[optB88-vdW//r2SCAN+rVV10] a-SiO₂ slab with 4.1 surface OH per nm², reaction O-H* + Hf(NO3)4 → O-Hf(NO3)3* + HNO3 at a full inhibitor layer of bis(dimethylamino)dimethylsilane (bound by SiMe2(NMe2)2 + H* → SiC4H12N* + C2H7N; 2.1 per nm²), cell footprint 1.45 nm² (remark: not checked against measurements; one patch of a glass that a learned potential made; the slab has a lower form): reaction energy to the fully separated products, referenced to the separated reactants = 0.52 eV
[r2SCAN+rVV10//rev-vdW-DF2] the reaction Co(CH3C(CH2)CH3)(tmeda)Cl* → Co(tmeda)Cl* + CH3C(CH2)CH3* on Al/Co-terminated CoAl(110), tmeda: tetramethylethylenediamine (remark: this method puts whole depositions too far uphill; a bond is so stretched that an adsorbate may be little more than its pieces; the energy of spin polarization is rev-vdW-DF2's; the slab's lower magnetic state isn't used): energy of reaction with all species adsorbed separately = -1.26 eV
[optB88-vdW//rev-vdW-DF2] the reaction NH2N* → NH2* + N* on Ru(0001) (remark: not checked against measurements): energy of reaction with all species adsorbed separately = -1.62 eV
[optB88-vdW//r2SCAN+rVV10] bare C54-TiSi₂(001) slab, reaction [C6H6N]* + MoCl5 → Cl* + [C6H6N]MoCl4 at a full inhibitor layer of aniline (bound by aniline → C6H6N* + H*; 4.5 per nm²), cell footprint 1.57 nm² (remark: not checked against measurements; the slab has a lower form): reaction energy to the adsorbed products, relative to the separated reactants = 0.99 eV, reaction energy to the fully separated products, referenced to the separated reactants = -0.47 eV
[ωB97M-V//r2SCAN+rVV10 with a CCSD(T) cluster correction] Si(100)-(2×1), with one F on each dimer atom, etch step (*Si)SiF3 → *SiF + SiF2(g) (SiF2 leaving; once the site has reacted with 2 F2), 1.18 nm² cell (remark: not checked against measurements): ΔE_rxn before desorption of the products = 2.17 eV
[PBE0-D3(BJ) on r2SCAN+rVV10 geometries] amorphous MgSiO3, reaction Si-O + NH3 → Si-NH2 + H-O of one molecule with one Si-O bond, at one 1.61 Å bond picked as typical, with the attacked Si bonded to 4 O, and the leaving O to 1 Si and 3 Mg at angles of 82°, 99° and 113° to the bond (remark: the same calculation in r2SCAN+rVV10 missed its lab check on reaction energies; a learned potential made the glass; other bonds change too; the search is unsure in glasses with a metal; the attacked bond doesn't fully break): reaction energy relative to the gas-phase molecule and the pristine glass (negative = exothermic) = 1.28 eV
[r2SCAN+rVV10] Ta(110) bearing 3.3 terrace Cl per nm², etch step *TaCl + *Cl → TaCl2(g) (the Ta is an adatom, and takes Cl from the terrace), simulation cell with a 1.23 nm² cross-section parallel to the surface (remark: not checked against measurements): ΔE_rxn before desorption of the products = -0.11 eV
[r2SCAN+rVV10//rev-vdW-DF2] reaction HMe-amd* → Me-amd* + H* on Cu(111), HMe-amd: N,N'-dimethylacetamidine, Me-amd: N,N'-dimethylacetamidinate (remark: not checked against measurements): energy of reaction with all species adsorbed separately = -0.19 eV
[optB88-vdW//rev-vdW-DF2] the reaction MoOBr* → MoO* + Br* on Mo(110) (remark: this method puts whole depositions too far uphill): energy of reaction with all species adsorbed separately = 0.14 eV
[r2SCAN+rVV10//rev-vdW-DF2] dissociation of adsorbed SiH₂Br₂ into adsorbed SiH₂Br and Br on W(110) (remark: not checked against measurements): energy of reaction with all species adsorbed separately = -1.10 eV
[RPBE//rev-vdW-DF2] reaction Al(Me-amd)(C2H5)2* → Al(C2H5)2* + Me-amd* on Al-terminated RuAl(100), Me-amd: N,N'-dimethylacetamidinate (remark: this method puts whole depositions too far uphill): energy of reaction with all species adsorbed separately = -0.42 eV
[r2SCAN on r2SCAN+rVV10 geometries] SiN:H (Si-rich, amorphous, H content 13 at.%, model Si₅₂N₅₆H₁₆), reaction Si-N + HF → Si-F + H-N of one molecule with one Si-N bond, on average for 3 bonds taken as representative (remark: the same calculation in r2SCAN+rVV10 missed its lab check on reaction energies; the glass is a bond-switching model; many such bonds gave no path; at some sites the attacked bond doesn't fully break): reaction energy relative to the gas-phase molecule and the pristine glass (negative = exothermic) = 0.72 eV
[rev-vdW-DF2//r2SCAN+rVV10] amorphous Si3N4 with 4.3 NH2 and 4.3 NH per nm², reaction [C2H3O2]* + MoCl5 → Cl* + [C2H3O2]MoCl4 at a full inhibitor layer of acetic acid (bound by AcOH + NH2* → C2H3O2* + NH3; 4.3 per nm²), less one molecule per cell,, 1.16 nm² cell (remark: not checked against measurements; its edge-sharing tetrahedra may be unusually reactive; its electronic state is in doubt; one patch of a glass that a learned potential made; the slab has a lower form): reaction energy to the adsorbed products, relative to the separated reactants = -0.26 eV
[rev-vdW-DF2//r2SCAN+rVV10] bare noncrystalline Al₂O₃, reaction HfCl4 → HfCl3* + Cl*, cell footprint 1.11 nm² (remark: not checked against measurements; one patch of a glass that a learned potential made): reaction energy to the adsorbed products, relative to the separated reactants = -2.87 eV
[RPBE//r2SCAN+rVV10] bare platinum(111), reaction Hf(NMe2)4 → C8H23HfN4* + H* (by C-H scission; Hf(NMe2)4 = tetrakis(dimethylamido)hafnium), cell footprint 1.07 nm² (remark: not checked against measurements; its electronic state is in doubt): reaction energy to the adsorbed products, relative to the separated reactants = 0.07 eV
[rev-vdW-DF2] the reaction SiCl2OC(CH3)(CHC(CH3)(O))* → acac* + SiCl2* on Si-terminated NiSi2(111), acac: acetylacetonate (remark: not checked against measurements): energy of reaction with all species adsorbed separately = 0.90 eV
[optB88-vdW//rev-vdW-DF2] CH₃C(CH)NC(ads) → CH₃CCH(ads) + CN(ads) on mixed-terminated (Co/Si) CoSi(100) (remark: not checked against measurements): energy of reaction with all species adsorbed separately = 0.39 eV
[optB88-vdW//rev-vdW-DF2] the reaction MoBr4* + SiH3* → MoBr3* + SiH3Br* on Si-terminated tetragonal MoSi2(112) (remark: this method puts whole depositions too far uphill): energy of reaction with all species adsorbed separately = -0.69 eV
[rev-vdW-DF2] surface dissociation step BBB* + * → B2* + B* on Ni/Si-terminated NiSi(111) (remark: not checked against measurements; the surface itself rearranges): energy of reaction with all species adsorbed separately = -0.26 eV
[RPBE//rev-vdW-DF2] the reaction Al(CH3)2Cl* + TaI5* → Al(CH3)2ClI* + TaI4* on Al-terminated Al3Ta(110) (remark: this method puts whole depositions too far uphill): energy of reaction with all species adsorbed separately = -1.17 eV
[r2SCAN+rVV10//rev-vdW-DF2] SiH₂N(C(CH₃)(NCH(CH₃)₂))(CH(CH₃)₂)* → iPr-amd* + SiH₂* on the Ni-terminated δ-Ni₂Si(100) surface (axes b < a < c), iPr-amd: N,N'-diisopropylacetamidinate (remark: not checked against measurements): energy of reaction with all species adsorbed separately = 0.20 eV
[rev-vdW-DF2] CH₃N(C)CH₂C(CH₂)O* + O* → CH₃N(C)CH₂C(CH)O* + OH* on Ni(111) (remark: not checked against measurements): energy of reaction with all species adsorbed separately = 0.25 eV
[optB88-vdW//rev-vdW-DF2] reaction TaH2(Cp)* → TaH(Cp)* + H* on N-terminated ε-TaN(10-11) (remark: this method puts whole depositions too far uphill): energy of reaction with all species adsorbed separately = -0.02 eV
[HSE06-D3(BJ)//r2SCAN+rVV10] a-TiO₂ slab with 4.1 surface OH per nm², reaction [C6H6N]* + Ti(NMe2)4 → NMe2* + [C6H6N]Ti(NMe2)3 (Ti(NMe2)4 = tetrakis(dimethylamido)titanium) at a full inhibitor layer of aniline (bound by aniline + OH* → C6H6N* + H2O; 2.7 per nm²), less one molecule per cell,, cell footprint 1.46 nm² (remark: not checked against measurements; one patch of a glass that a learned potential made): reaction energy to the adsorbed products, relative to the separated reactants = -1.17 eV, reaction energy to the fully separated products, referenced to the separated reactants = 0.11 eV